Computed values

Ga3Al2N3As2 [R3m]
functional: DFT (PBEsol)
density of states within about 0.4 eV of the Fermi level: 0.156 states/eV per atom

monoclinic Y6AsSe5 [C2/m, no. 12]
functional: r2SCAN meta-GGA
density of states within about 0.4 eV of the Fermi level: 0.420 states/eV per atom

cubic CuPd2As [Fm-3m, no. 225], Au_Cu, 1 in every 8 substituted
functional: r2SCAN meta-GGA
density of states within about 0.4 eV of the Fermi level: 0.393 states/eV per atom

Fe7PtNi6 [P4/mmm], Co substituting for Ni (site 2 of 3), 8.33% Co
functional: r2SCAN meta-GGA
density of states within about 0.4 eV of the Fermi level: 0.654 states/eV per atom
spin polarisation near the Fermi level: -58.45 %
net spin moment of the cell: 49.51 μB
largest spin moment on one atom: 2.946 μB

ZrRhAl2 [P4/mmm]
functional: DFT-LDA
density of states within about 0.4 eV of the Fermi level: 0.575 states/eV per atom

1T-niobium disulfide [P-3m1, no. 164], Zn_Nb, 1 in every 9 substituted
functional: HSE06+D3(BJ)
density of states within about 0.4 eV of the Fermi level: 0.328 states/eV per atom

LaNiIn [P31m], Au substituting for Ni (6-fold site), 1 in 9
functional: MS-B86bl
density of states within about 0.4 eV of the Fermi level: 0.688 states/eV per atom

orthorhombic ordered Zr2.5Ti2.5Ge3 [Amm2, no. 38]
functional: r2SCAN meta-GGA
density of states within about 0.4 eV of the Fermi level: 0.585 states/eV per atom

tetragonal NiPdLa4 [P4/mcc, no. 124], V_La^×, simulation box of 24 atoms
functional: SOGGA
density of states within about 0.4 eV of the Fermi level: 1.159 states/eV per atom

tetragonal GaCo2Y2 [P4/mbm, no. 127]
functional: DFT-LDA
density of states within about 0.4 eV of the Fermi level: 0.941 states/eV per atom
spin polarisation near the Fermi level: -5.83 %
largest spin moment on one atom: 0.214 μB

orthorhombic BiInMg [Pnma, no. 62]
functional: HSEsol
density of states within about 0.4 eV of the Fermi level: 0.193 states/eV per atom

rhombohedral TaHfC2 [R-3m, no. 166], Ta_Hf^×, simulation box of 28 atoms
functional: WC
density of states within about 0.4 eV of the Fermi level: 0.277 states/eV per atom